Simulation summary

TlIn3Sc4O8 (No. 6); HSE06; mixing energy relative to TlScO2 and InScO2 in the Ima2 structure -0.949 meV atom⁻¹